According to HSE06 hybrid DFT, InWO4 (space group No. 65) (remark: without scattering by spins) has a κph(300 K) along a from HSE06 Boltzmann transport calculations of 20.06 W/mK, a lattice thermal conductivity κb at 300 K from HSE06 BTE calculations of 14.77 W/mK, a HSE06 lattice thermal conductivity κ_lat in the c direction at 300 K from the phonon Boltzmann equation of 36.11 W/mK, a directionally averaged lattice thermal conductivity κL of the isotopically pure crystal at 300 K from the HSE06 phonon BTE of 23.76 W/mK and a largest eigenvalue of the κl tensor at 300 K (HSE06 + BTE) of 36.11 W/mK.